crystal	case	theory	remark	result
H-covered Si(001)-2×1, strained by +3.0% in its plane	reaction H* + H* → H2(g) (recombinative desorption) at neighbouring atoms of two dimers in one row (Si-H and Si-H), 2.51 nm² cell	transition-state theory on r2SCAN+rVV10	this method missed its lab check on barriers	decadic logarithm of the kinetic constant for passing over the barrier, k in s⁻¹, at 400 °C -3.3; decadic logarithm of the kinetic constant for passing over the barrier, k in s⁻¹, at 600 °C 0.6; decadic logarithm of the kinetic constant for passing over the barrier, k in s⁻¹, at 800 °C 3.1; decadic logarithm of the kinetic constant for passing over the barrier, k in s⁻¹, at 1000 °C 4.8
low-cristobalite SiO₂(101) with 4.9 single silanol groups per square nanometre	reaction O-SiH2(NEt2)* → O-SiH3* + EtN=CHMe (β-hydride elimination; following O-H* + SiH2(NEt2)2 → O-SiH2(NEt2)* + HNEt2; the grafted Si is bonded to one O of the surface), 1.63 nm² surface cell	transition-state theory on r2SCAN+rVV10	not checked against measurements; a lower path may exist	decadic logarithm of the kinetic constant for passing over the barrier, k in s⁻¹, at 100 °C -22.7; decadic logarithm of the kinetic constant for passing over the barrier, k in s⁻¹, at 200 °C -15.2; decadic logarithm of the kinetic constant for passing over the barrier, k in s⁻¹, at 300 °C -10.4; decadic logarithm of the kinetic constant for passing over the barrier, k in s⁻¹, at 400 °C -6.9